Ca5N4U (space group C2/m) / r2SCAN meta-GGA / magnetic moment: 0.00 μB/atom
Ca4N4U (space group C2/m) / r2SCAN meta-GGA / magnetic moment: 0.00 μB/atom
BaF11Sn2 (space group Cmmm) / r2SCAN meta-GGA / magnetic moment: 0.07 μB/atom
O8V4Yb (space group P21/c) / r2SCAN+U / magnetic moment: 0.46 μB/atom
Ni2O6SbZn (space group R3) / r2SCAN+U / magnetic moment: 0.30 μB/atom
Cr2GeMnN (space group Pmm2) / r2SCAN meta-GGA / magnetic moment: 0.00 μB/atom
K2BiPuO6 (space group Fm-3m) / r2SCAN+U / magnetic moment: 0.00 μB/atom
NaRb2Te4U (space group P2/m) / r2SCAN+rVV10 / magnetic moment: 0.00 μB/atom
F11Fe6O (space group Cm) / r2SCAN+U / magnetic moment: 0.06 μB/atom
CaMg14NiO16 (space group P4/mmm) / r2SCAN+U / magnetic moment: 0.00 μB/atom
Rb6OsF12 (space group R-3) / r2SCAN meta-GGA / magnetic moment: 0.21 μB/atom
F6LiRb2Ru (space group Fm-3m) / r2SCAN meta-GGA / magnetic moment: 0.00 μB/atom
Ag2Ba8Ir (space group C2/m) / r2SCAN+rVV10 / magnetic moment: 0.08 μB/atom
GdO9Ta3 (space group Pnma) / r2SCAN meta-GGA / magnetic moment: 0.00 μB/atom
AuRbSSe2U (space group C2/m) / r2SCAN+rVV10 / magnetic moment: 0.00 μB/atom
SnTe2Ti (space group R-3m) / r2SCAN+rVV10 / magnetic moment: 0.00 μB/atom
Ni7Pt5 (space group Pmmm) / r2SCAN meta-GGA / magnetic moment: 0.67 μB/atom
Br6Cs2TlV (space group Fm-3m) / r2SCAN+U+rVV10 / magnetic moment: 0.00 μB/atom
KBiCu2F8 (space group I422) / r2SCAN meta-GGA / magnetic moment: 0.00 μB/atom
O6RuSr2Zn (space group I4/m) / r2SCAN meta-GGA / magnetic moment: 0.20 μB/atom
nickel(II) telluride (space group P4/nmm) / r2SCAN+rVV10 / magnetic moment: 0.00 μB/atom
tulameenite (CuFePt2) / r2SCAN meta-GGA / magnetic moment: 0.95 μB/atom
CrV3Se8 (space group R-3m) / r2SCAN+rVV10 / magnetic moment: 0.03 μB/atom
Ta2VMo (space group P4/mmm) / r2SCAN meta-GGA / magnetic moment: 0.00 μB/atom
Ge2SbSc5 (space group I4/mcm) / r2SCAN meta-GGA / magnetic moment: 0.26 μB/atom
GdLi4O6Sb (space group C2) / r2SCAN meta-GGA / magnetic moment: 0.58 μB/atom
AlCuLa2 (space group P21/m) / r2SCAN meta-GGA / magnetic moment: 0.00 μB/atom
PaFeH5 (space group Immm) / r2SCAN meta-GGA / magnetic moment: 0.00 μB/atom
vanadyl molybdate (space group Cm) / r2SCAN+U+rVV10 / magnetic moment: 0.14 μB/atom
Ba2PuHfN4 (space group P4mm) / r2SCAN meta-GGA / magnetic moment: 0.50 μB/atom
CrCuS4Tl2 (space group Fddd) / r2SCAN meta-GGA / magnetic moment: 0.12 μB/atom
Ba2Mn2S5 (space group C2/m) / r2SCAN meta-GGA / magnetic moment: 0.00 μB/atom